DFT results

Compound	Symmetry	Theory	Remark	Mixing energy relative to Nb2WSe6 and Nb2WS6 in the C2/m structure [meV per atom]
Nb2WSe2S4	Cm	DFT-LDA	doubtful: it includes the strain energy of another functional's geometry	6.701